When C4H20Al4Cl2P2O6 in P-1, No. 2 is calculated with r2SCAN+D3(BJ), the formation energy per atom is -0.84 eV/atom.

We ran PBEsol on AgCuZnSiTe4 in I-4, No. 82 and found that its lowest optical-branch frequency at the BZ center (negative for an imaginary mode) is 38.79 cm^-1.

When COTe in R3m, No. 160 (+2% uniaxial strain along [11-20]) is calculated with LDA, the calculated bandgap is 2.97 eV.

We ran r2SCAN on V5W3Pd4 in I4mm, No. 107 (I4mm order with 33% unlike pairs) and found that its volume per atom is 14.5 A^3/atom.

When In4BiAs2Sb in P-4m2, No. 115 is calculated with r2SCAN+D3(BJ) (remark: doubtful: it includes the strain energy of another functional's geometry), the formation energy per atom is -0.21 eV/atom.

We ran HSE12s on CoIn2TiO6 in R3, No. 146 (+2.25% biaxial strain in the (0001) plane) and found that its magnetization M is 0.30 μB per atom.

When ordered PbHf0.5Ti0.5O3 in P4/mmm, No. 123 is calculated with r2SCAN, the volume per atom is 13.1 A^3/atom.

We ran PBEsol on K2TlBr3 in Immm and found that its bulk elastic modulus is 17 GPa.

When ordered In0.75Al0.25Sb in C2/m, No. 12 (C2/m order with 46% unlike pairs) is calculated with PBEsol, the formation energy per atom is 0.02 eV/atom.

When TaCu8 in I4/mmm, No. 139 is calculated with TM (remark: doubtful: it includes the strain energy of another functional's geometry), the formation energy per atom is 0.13 eV/atom.

When Tl2PbSe3 in C2/m, No. 12 is calculated with optB88-vdW, the electronic DOS in a window of about ±0.4 eV centered on the Fermi energy is 0.443 states/eV per atom.

When ordered Sn2.5Si0.5N4 in R-3m, No. 166 is calculated with PBE0, the calculated minimum direct energy gap is 2.301 eV.